First-principles data

Compound, Space group, Theory, σ_abs/V for a small spherical nanoparticle in water at λ = 400–700 nm [μm²/μm³], σ_abs/V for a small spherical nanoparticle in water at λ = 700–1350 nm [μm²/μm³]
SnGa14Zn, P4/mmm, DFT-r2SCAN, 2.0, 0.68
AlGaAu6Ba2, C2/m, DFT-r2SCAN, 25, 5.9
Ag3Au8Zn2, Cmmm, DFT-r2SCAN, 28, 2.8
niobium(IV) telluride, P63/mmc, r2SCAN+rVV10, 7.3, 3.3